ordered Hf0.5Zr0.5O2 [No. 7], (C(O) + Ta(Hf)) complex, polar orthorhombic phase, Hf and Zr in alternate (001) planes, charge -3, at a 4-fold site of O, C1 symmetry
functional: RPBE at r2SCAN's lattice
bond length C-Ta (at the defect): 1.989 Å